At the DFT (PBEsol) level, orthorhombic NaO$_3$ (Imm2) shows a density ρ of 2.19 g/cc.

According to r2SCAN+U, hexagonal K$_2$MnF$_6$ (remark: the magnetic order is undecided) has a net magnetic moment μ of 0.3 μB per atom.

At the hybrid DFT (HSE06) level, monoclinic PtPS (C2/c) shows a calculated min. direct gap of 2.73 eV.

At the r2SCAN+U+rVV10 level, TlFe2OCl5 (P4/mbm) shows a formation energy from the elements of -1.1 eV/atom.